First-principles data

harmonic transition-state theory on rev-vdW-DF2 predicts that SiCl3F* ⟶ SiCl2F* + Cl* on the Si-terminated ZrSi2(021) surface (c < a < b) (remark: this method missed its lab check on barriers; DFT didn't follow the whole path) has a log10 of the forward rate coefficient in s⁻¹ at 200 °C of 9.7, a log10 of the forward rate coefficient in s⁻¹ at 300 °C of 10.1, a log10 of the forward rate coefficient in s⁻¹ at 400 °C of 10.4, a log₁₀(k_−1/s⁻¹), reverse step, per site with θ = 1 for each reacting adsorbate, T = 300 °C of -3.4 and a log10 of the reaction probability per incident gas molecule at 300 °C of -3.3.
harmonic transition-state theory on r2SCAN+rVV10//rev-vdW-DF2 predicts that the reaction Rh(acac)(CO)2* + H* → Rh(CO)2* + Hacac* on Rh(100) (Hacac: acetylacetone (enol), acac: acetylacetonate) (remark: the same calculation in rev-vdW-DF2 missed its lab check on barriers; DFT didn't follow the whole path) has a log₁₀(k1/s⁻¹), forward step, per site with θ = 1 for each adsorbed reactant, T = 200 °C of -3.4, a log₁₀(k1/s⁻¹), forward step, per site with θ = 1 for each adsorbed reactant, T = 300 °C of -0.4, a log₁₀(k1/s⁻¹), forward step, per site with θ = 1 for each adsorbed reactant, T = 400 °C of 1.8 and a log₁₀(k_−1/s⁻¹), reverse step, per site with θ = 1 for each reacting adsorbate, T = 300 °C of 2.7.